First-principles data

Task: estimate the vdW-DF-C09 result for BaLi2Ga (R-3m) (on the lattice of BaCu2Ga).
Answer: N(E) within ~0.2 eV of EF 0.623 states/eV per atom and Fermi velocity averaged over the Fermi surface 4.297 10⁵ m/s

Task: estimate the DFT (r2SCAN) result for LaPt2Ga2 (P4/nmm).
Answer: N(E) within ~0.2 eV of EF 0.684 states/eV per atom

Q: What does DFT (LDA) give for SnCd2S2Te (No. 164) (same cell size and shape as Pb2SnS2Te)?
A: The N(E) within ~0.2 eV of EF is 0.169 states/eV per atom.

Q: What does r²SCAN+D3(BJ) give for MgSiB4 (No. 191) (same cell size and shape as MgAlB4)?
A: The N(E) within ~0.2 eV of EF is 0.139 states/eV per atom.

Q: What does DFT (LDA) give for ZrTa2S2Se4 (No. 156)?
A: The N(E) within ~0.2 eV of EF is 0.612 states/eV per atom.

Task: estimate the LDA (VWN) result for Ag6Pt (No. 166) (pressurized to 10 GPa).
Answer: N(E) within ~0.2 eV of EF 0.269 states/eV per atom

Q: What does DFT (LDA) give for RhLa2 (No. 166)?
A: The N(E) within ~0.2 eV of EF is 1.063 states/eV per atom and the Fermi velocity averaged over the Fermi surface is 3.729 10⁵ m/s.

Q: What does DFT-PBEsol give for PbPt6Cr (No. 123)?
A: The N(E) within ~0.2 eV of EF is 1.110 states/eV per atom, the spin polarisation in the vicinity of the Fermi level is 56.03 %, the largest local magnetic moment (spin contribution) is 2.658 μ_B and the orbital magnetic moment of the most magnetic element is 0.202 μ_B.

Task: estimate the BEEF-vdW result for HNiTe2 (No. 31).
Answer: N(E) within ~0.2 eV of EF 0.331 states/eV per atom

Task: estimate the HSEsol result for Fe5Al3 (Im-3m) (+1% biaxial strain in the (001) plane).
Answer: N(E) within ~0.2 eV of EF 0.242 states/eV per atom, spin polarisation in the vicinity of the Fermi level -3.58 % and largest local magnetic moment (spin contribution) 3.007 μ_B

Task: estimate the PBEsol+D3(BJ) result for SbAl3N2P2 (P3m1).
Answer: N(E) within ~0.2 eV of EF 0.190 states/eV per atom

Q: What does r²SCAN+rVV10 give for Au5Ag4 (I4/mmm)?
A: The N(E) within ~0.2 eV of EF is 0.262 states/eV per atom.

Task: estimate the DFT-PBEsol result for TiLiSe2 (No. 166) (same cell size and shape as LiCrSe2).
Answer: N(E) within ~0.2 eV of EF 0.518 states/eV per atom, Fermi velocity averaged over the Fermi surface 2.775 10⁵ m/s, spin polarisation in the vicinity of the Fermi level 29.78 % and largest local magnetic moment (spin contribution) 0.530 μ_B

Task: estimate the DFT-PBEsol result for IrV3TiZr (No. 160).
Answer: N(E) within ~0.2 eV of EF 0.614 states/eV per atom

Task: estimate the DFT (LDA) result for 3R-TaSe2 (No. 160) (pressurized to 6 GPa).
Answer: N(E) within ~0.2 eV of EF 0.749 states/eV per atom and Fermi velocity averaged over the Fermi surface 3.050 10⁵ m/s

Q: What does HISS+SOC give for In4Pt3Pd (No. 229) (-0.75% uniaxial deformation along [110])?
A: The N(E) within ~0.2 eV of EF is 0.277 states/eV per atom, the strain energy per atom is 0.013 meV/atom and the longitudinal stress in uniaxial tension (+) or compression (−) is 0.068 GPa.

Task: estimate the DFT-PBEsol result for CdTl2Te2 (No. 11).
Answer: N(E) within ~0.2 eV of EF 0.030 states/eV per atom

Task: estimate the vdW-DF-cx result for Au2SrBa3O (No. 12) (-1% uniaxial deformation along [010]).
Answer: N(E) within ~0.2 eV of EF 0.751 states/eV per atom

Task: estimate the DFT (r2SCAN) result for Ta2Se3 (No. 11) (+1.5% uniaxial deformation along [100]).
Answer: N(E) within ~0.2 eV of EF 0.391 states/eV per atom

Q: What does LDA (VWN) give for SnCuNi2 (No. 123)?
A: The N(E) within ~0.2 eV of EF is 0.553 states/eV per atom and the Fermi velocity averaged over the Fermi surface is 4.666 10⁵ m/s.

Q: What does DFT (r2SCAN) give for In3Ta5 (No. 65)?
A: The N(E) within ~0.2 eV of EF is 0.523 states/eV per atom.

Task: estimate the WC result for CuMoTi2 (No. 225).
Answer: N(E) within ~0.2 eV of EF 0.795 states/eV per atom and Fermi velocity averaged over the Fermi surface 3.614 10⁵ m/s

Task: estimate the TM result for NbSn2Se6 (C2/m).
Answer: N(E) within ~0.2 eV of EF 0.228 states/eV per atom

Task: estimate the hybrid DFT (HSE06) result for SnS3 (No. 129).
Answer: N(E) within ~0.2 eV of EF 0.233 states/eV per atom

As measured, unstrained V2O3 (R-3c) has an ordered moment of 1.2 μB (for V).
Q: What does DFT-PBEsol give for corundum-type V2O3 ((11-20)-plane biaxial strain: -0.5%)?
A: The N(E) within ~0.2 eV of EF is 0.312 states/eV per atom, the spin polarisation in the vicinity of the Fermi level is 26.78 % and the largest local magnetic moment (spin contribution) is 1.010 μ_B.

Task: estimate the optB88-vdW result for PdMn2Hf3 (No. 123) ((110)-plane biaxial strain: +2%).
Answer: N(E) within ~0.2 eV of EF 0.522 states/eV per atom

Q: What does PBEsol+SOC give for VAsSiO (No. 51)?
A: The N(E) within ~0.2 eV of EF is 0.500 states/eV per atom, the largest local magnetic moment (spin contribution) is 1.277 μ_B and the largest absolute orbital contribution to an atom's magnetic moment is 0.024 μ_B.

Q: What does hybrid DFT (HSE06) give for InFe7N2 (No. 225)?
A: The N(E) within ~0.2 eV of EF is 0.261 states/eV per atom, the spin polarisation in the vicinity of the Fermi level is -35.55 % and the largest local magnetic moment (spin contribution) is 3.139 μ_B.

Task: estimate the DFT-PBEsol result for Ni3CoFe4 (No. 99) ((100) in-plane biaxial strain of +3%, no out-of-plane cell relaxation).
Answer: N(E) within ~0.2 eV of EF 1.036 states/eV per atom, spin polarisation in the vicinity of the Fermi level -54.53 %, largest local magnetic moment (spin contribution) 2.602 μ_B, strain energy per atom 26.47 meV/atom and average in-plane stress (tensile positive) 12.70 GPa

Task: estimate the PBEsol+SOC result for VPtHfS6 (No. 149).
Answer: N(E) within ~0.2 eV of EF 0.427 states/eV per atom, largest local magnetic moment (spin contribution) 1.096 μ_B and largest absolute orbital contribution to an atom's magnetic moment 0.040 μ_B

Q: What does hybrid DFT (HSE06) give for HfRh4In2Si (P4/mmm) (-2% biaxial strain in the (001) plane)?
A: The N(E) within ~0.2 eV of EF is 0.301 states/eV per atom and the average in-plane stress (tensile positive) is -6.115 GPa.

Task: estimate the DFT-PBEsol result for Cs3OsS4 (I4/mmm).
Answer: N(E) within ~0.2 eV of EF 0.725 states/eV per atom, spin polarisation in the vicinity of the Fermi level 37.85 % and largest local magnetic moment (spin contribution) 0.456 μ_B